MgCp2 adsorbed on fluorinated monoclinic HfO2(-111), with 18.3 F per nm², coverage 0.76 per nm², intact by RPBE-D3//r2SCAN+rVV10 (remark: not checked against measurements; partly dissociated, with a bond stretched by over 18%; the surface is metastable, as it has a lower form; a bond of the surface opens) -> adsorption energy (negative if bound) -1.24 eV
BF3/MgO(100), clean surface, 0.71 intact molecules per nm² by rev-vdW-DF2//r2SCAN+rVV10 (remark: not checked against measurements) -> adsorption energy (negative if bound) -1.95 eV